crystal & space group & functional & result \\
\hline
ScCo2Sb & Fm-3m, no. 225 & r2SCAN & net magnetization 0.39 T; spin polarization of the density of states at the Fermi level 100 % \\
TlCeIn2Br6 & R3 & r2SCAN+U & net magnetization 0.029 T \\
Ba4FeTa10O30 & Imm2, no. 44 & r2SCAN+U & net magnetization 0.077 T \\
KNa2PuI6 & R3, no. 146 & r2SCAN+rVV10 & net magnetization 0.14 T \\
K4InNp3Se8 & R-3m, no. 166 & r2SCAN+rVV10 & net magnetization 0.29 T; spin polarization of the density of states at the Fermi level 79 % \\
MnPdCuGa & F-43m, no. 216 & r2SCAN & net magnetization 0.87 T; spin polarization of the density of states at the Fermi level -14 % \\
CsTiBr4 & C2/c, no. 15 & r2SCAN+U+rVV10 & net magnetization 0.052 T \\
RbSn2VBr8 & P-1 & r2SCAN+U+rVV10 & net magnetization 0.060 T \\
CuMnPu2O8 & Cmmm, no. 65 & r2SCAN+U & net magnetization 0.65 T \\
GaNpSn2Br8 & P2/m & r2SCAN+U & net magnetization 0.11 T \\
Ni2Pt2Cu & Immm, no. 71 & r2SCAN & net magnetization 0.37 T; spin polarization of the density of states at the Fermi level -53 % \\
Y2MnRu5B2 & P4/mbm, no. 127 & r2SCAN & net magnetization 0.19 T; spin polarization of the density of states at the Fermi level 21 % \\
Tl3Mn2VSe6 & C2/m, no. 12 & r2SCAN & net magnetization 0.42 T; spin polarization of the density of states at the Fermi level 88 % \\
Mn2CuGa4 & I4/mmm, no. 139 & r2SCAN & net magnetization 0.67 T; spin polarization of the density of states at the Fermi level 0.0 % \\
Hf2Co3Ru & R-3m & r2SCAN & net magnetization 0.56 T; spin polarization of the density of states at the Fermi level -33 % \\
Ni15PtZn4 & P4/mmm, no. 123 & r2SCAN & net magnetization 0.42 T; spin polarization of the density of states at the Fermi level -53 % \\
Cu8O8(NO3) & Fmm2, no. 42 & r2SCAN & net magnetization 0.055 T; spin polarization of the density of states at the Fermi level 98 % \\
AgNiTc2O8 & C2/m, no. 12 & r2SCAN+U & net magnetization 0.067 T; spin polarization of the density of states at the Fermi level -100 % \\
Ta3Mo(PO4)6 & R3, no. 146 & r2SCAN+U & net magnetization 0.072 T \\
ZnV2O4 & P1, no. 1 & r2SCAN+U & net magnetization 0.21 T \\
K5AmO6 & C2/m, no. 12 & r2SCAN & net magnetization 0.11 T \\
PaH2I2 & R-3m & r2SCAN+rVV10 & net magnetization 0.10 T; spin polarization of the density of states at the Fermi level 100 % \\
Na3MnPu2S6 & C2/m, no. 12 & r2SCAN & net magnetization 0.61 T; spin polarization of the density of states at the Fermi level 100 % \\
BaSr4Fe5O15 & P4/mmm, no. 123 & r2SCAN+U & net magnetization 0.80 T; spin polarization of the density of states at the Fermi level 90 % \\
ZrTaRu2 & P4/mmm, no. 123 & r2SCAN & net magnetization 0.072 T; spin polarization of the density of states at the Fermi level 39 % \\
MoFe3 & P4/mmm, no. 123 & r2SCAN & net magnetization 1.60 T; spin polarization of the density of states at the Fermi level 8 % \\
C11H16Cl3N3OV & P21, no. 4 & r2SCAN+rVV10 & net magnetization 0.032 T \\
ScTi2 & P-62m, no. 189 & r2SCAN & net magnetization 0.003 T; spin polarization of the density of states at the Fermi level -22 % \\
Y12Ni6Si & Im-3 & r2SCAN & net magnetization 0.038 T; spin polarization of the density of states at the Fermi level -9 % \\
Ru2WAl & Fm-3m, no. 225 & r2SCAN & net magnetization 0.11 T; spin polarization of the density of states at the Fermi level 70 % \\
Ba8CoTi3Si8O32 & P4, no. 75 & r2SCAN+U & net magnetization 0.076 T \\
CrAsS & Pca21, no. 29 & r2SCAN & net magnetization 0.66 T \\